{"compound": "organosilicate glass (SiCOH) with CH3/Si = 1 (Si22C22O33H66 model)", "system": "reaction Si-CH3 + H2 → Si-H + CH4 of one molecule with one Si-CH3 bond, pristine host without the molecule, one typical scissile bond (1.84 Å), target Si bearing 3 O and 1 C, leaving-group C attached to 3 H and 1 Si at 110°, 111° and 113° to the scissile bond", "method": "r2SCAN+rVV10", "remark": "the glass is a bond-switching model", "Bader charge on Si at the site of attack [e]": 3.15, "net Bader charge on the departing C [e]": -0.75}
{"compound": "the reaction Rh(hfac)(CO)2(g) + 4 O3(g) + 1/2 H2(g) → Rh(s) + CF3CHO(g) + CF2O(g) + 2 CO2(g) + 2 CO(g) + 4 O2(g) + HF(g)", "system": "hfac: hexafluoroacetylacetonate", "method": "ωB97M(2) with measured sublimation enthalpies", "remark": "the same calculation in ωB97M-V missed its lab check", "enthalpy of reaction at 298 K [eV]": -15.28}